Simulation summary

- Mo(HI)(NH) bound to the (001) face of β-Mo₂N terminated by both molybdenum and nitrogen: rev-vdW-DF2 net Bader charge on the adsorbate -0.39 e, work function change on adsorption (one adsorbate per 1.08 nm²) -0.42 eV, highest harmonic wavenumber of the adsorbate 3376 cm-1
- HexSH adsorbed on bare θ-TaN(0001), ending in Ta, coverage 1.12 per nm², intact: r²SCAN+rVV10 (remark: the surface is metastable, as it has a lower form; at best metastable, as a reacted form is lower in r2SCAN+rVV10) net Bader charge on the adsorbate -0.48 e, work function change on adsorption -1.33 eV